Simulation summary

With a learned potential, on a structure that the potential relaxed and DFT didn't, we obtain for LaTiOsO6 (No. 12) a volume by a learned potential, on a structure that it relaxed and DFT didn't of 12.82 Å³ per atom, a formation energy by a learned potential, on a structure that it relaxed and DFT didn't of -2.562 eV per atom and an energy above rivals by a learned potential, on a structure that it relaxed and DFT didn't of 39 meV per atom.
Calculations on ordered ZrSe2.25S0.75 (No. 6) with r²SCAN+rVV10 yield a volume of 23.1 Å³/atom.
With r2SCAN meta-GGA, we obtain for U3Si2C2 (I4/mmm) an energy of formation of -0.06 eV/atom.
With r2SCAN meta-GGA, we obtain for FeSi2 (Cmce) a net moment of 0.00 μB/atom.
Calculations on K2MnAuF8 (No. 12) with HSE06+D3 yield a net moment of 0.00 μB/atom.
With HSE06 hybrid DFT, we obtain for Ag2Pd3O4 (No. 191) a theoretical band gap of 1.81 eV.
Calculations on AcOF (No. 129) with r2SCAN meta-GGA yield a net moment of 0.00 μB/atom.
Calculations on cubic BaZrO3 (No. 221) with G0W0 with the Bethe-Salpeter equation (from r²SCAN) yield a theoretical binding energy of the exciton that the optical gap counts of 0.33 eV.